Compound  Space group  Case  Theory  Computed band gap [eV]
Ba2YZrO6  C2/m  at 10 GPa  PBEsol  0.00